Experiment gives undoped AgGaS2 (I-42d) a band gap of 2.73 eV. Within PBE+D3, the Ge_{Ga} defect in chalcopyrite silver gallium sulfide (1 out of 8) is found to have a theoretical largest energy gap near the Fermi level of 0.561 eV and a theoretical electronic gap between occupied and empty levels of 0.000 eV.
monoclinic SiGe₅N₈ (#6) was studied in HSEsol, where its theoretical largest energy gap near the Fermi level equals 4.083 eV and its theoretical electronic gap between occupied and empty levels equals 4.083 eV.
Within HSE06 hybrid DFT, the Sb_{Te} defect (site 1 of 2) in trigonal Al₂TeSe (#156) (1 out of 8) is found to have a theoretical largest energy gap near the Fermi level of 0.992 eV and a theoretical electronic gap between occupied and empty levels of 0.000 eV.
Measurements on undoped GaInO3 (β-Ga2O3 type, C2/m) find a band gap of 3.3 eV (approximate). The Cd_{In} defect in rhombohedral GaInO₃ (#161) (25% Cd-doped) was studied in SCAN, where its theoretical largest energy gap near the Fermi level equals 1.927 eV and its theoretical electronic gap between occupied and empty levels equals 0.000 eV.
Within PBE0@PBE, the Vac_{Te}⁰ defect (next to 3 W) in hexagonal MoWTe₄ (#187) (24 atoms per supercell) is found to have a theoretical largest energy gap near the Fermi level of 1.292 eV and a theoretical electronic gap between occupied and empty levels of 1.292 eV.
Within DFT (PBEsol), tetragonal AgCuBr₂ (#115) is found to have a theoretical largest energy gap near the Fermi level of 0.335 eV and a theoretical electronic gap between occupied and empty levels of 0.335 eV.
Within HSEsol, the As_{S} defect (site 2 of 3) in trigonal Sn₂S₃Se (#156) (1-in-12 doping, with +1% equibiaxial strain parallel to (0001)) (remark: doubtful) is found to have a theoretical largest energy gap near the Fermi level of 0.204 eV.
trigonal W₄S₃Se₅ (#156) was studied in HSE06 hybrid DFT, where its theoretical largest energy gap near the Fermi level equals 1.309 eV and its theoretical electronic gap between occupied and empty levels equals 1.309 eV.